Simulation summary

crystal; space group; case; method; theoretical band gap [eV]
HfRe2V2Zr; Pmma; 2 + 2 superlattice; LDA; 0.00
S2SeZn3; R3; -; PBE0@PBE; 3.68